Calculated properties

When an O atom (bonded to 2 In and 1 Zn at 1.90 to 2.16 Å) in amorphous InGaZnO4 of low density (5.53 g/cm³) (defect-free, quenched sample 4) is calculated with r²SCAN (remark: such values missed their lab check; a learned potential made the glass), the quadrupole coupling C_Q of ¹⁷O is 4.87 MHz and the field-gradient asymmetry η is 0.55.